[DD-PBE0 on r²SCAN geometries] Ni_i in amorphous LaAlO3, charge -1, Fermi level at mid-gap, mean over cells' lowest sites (remark: not checked against measurements; a learned potential made the glass; charge or spin leaves the guest in some cells): insertion energy relative to an isolated Ni atom = 0.29 eV
[DD-r²SCAN] gallium(III) phosphide, point defect Ir_Ga, net spin 1 μB at charge +1 and 0 μB at charge 0 (remark: the spin is unsure; a lower electronic state was found; such barriers missed their lab check, and real ones can be far lower): Marcus hole-capture barrier, q = 0 = 0.23 eV
[DFT-HSE06] tetragonal rutile stannic oxide, Vac_O-Zn_Sn, charge +1, spin 1/2, about Cs symmetry, nucleus: Sn with 6 O at 1.99 to 2.17 Å, 2.17 Å from the atom with the most spin: Voronoi spin population of the atom = -0.006 electrons, s-projected spin magnetization within the atom's PAW sphere = -0.003 electrons, PAW-sphere p spin population of the atom = -0.007 electrons, Nd↑ − Nd↓ in the atom's PAW sphere = -0.003 electrons, Nf↑ − Nf↓ in the atom's PAW sphere = 0.001 electrons
[DD-PBE0 on HSE06 geometries] α-aluminium oxide (R-3c), point defect Co_i, charge +2, spin 3/2, about Ci symmetry, nucleus: Al with 6 O at 1.83 to 2.03 Å, 3.69 Å from the atom with the most spin, mean of 2 alike (remark: the isotropic part lacks core polarization): ²⁷Al isotropic hyperfine coupling constant = 1.48 MHz, ²⁷Al anisotropic hyperfine constant b (A∥ = a + 2b) = 0.52 MHz
[r²SCAN with semicore states] a-InGaZnO (In:Ga:Zn = 1:1:2), 18 Ga atoms, defect-free, quenched sample 7 (remark: such values missed their lab check; a learned potential made the glass): ⁷¹Ga C_Q magnitude averaged over all sites = 17.2 MHz, mean absolute value of C_Q (eQV_zz/h) for ⁷¹Ga in the 17 GaO4 units = 16.9 MHz
[LAK on r²SCAN geometries] a-InGaZnO (In:Ga:Zn = 3:2:1), In atom (bonded to 5 O; 3.64 Å from the defect) at an O vacancy holding one H (charge +1; as H on metal; the missing O was bonded to 1 In, 1 Ga and 1 Zn; nearest metals Ga at 1.8 Å, Zn at 1.9 Å, In at 2.3 Å, Ga at 3.2 Å and Ga at 3.5 Å) (remark: such values missed their lab check, which had only other elements; a learned potential made the glass; the sign means little, as η is near 1): ¹¹⁵In quadrupolar coupling constant C_Q = 144 MHz
[r²SCAN+rVV10 on rescaled PBEsol geometries] cubic titanium mononitride (Fm-3m), open step along [11-2] on the N-ended (111) surface, unreconstructed, one layer high, from the vicinal (7 11 9) surface with terraces 13.4 Å wide, second lowest-energy edge termination in PBEsol at midway chemical potentials, whose least coordinated atom is N with 2 neighbours, stoichiometric (remark: such dipoles came out smaller than the few measured ones): step dipole per period along the edge (positive values lower the work function) = 0.836 D
[r²SCAN with a full core hole] a-InGaZnO (In:Ga:Zn = 5:1:6), O atom (neighbours In at 2.11 Å (which has 5 O), In at 2.16 Å (5 O), In at 2.19 Å (6 O), Zn at 2.19 Å (5 O)), defect-free, quenched sample 5, 1 eV broadening, energy scale calibrated to ZnO's measured peak (remark: not checked against measurements; a learned potential made the glass): O K-edge σ_abs at peak 1 of 2 = 1.32 Mb, O K-edge absorption cross section at the 2nd of 2 peaks = 0.70 Mb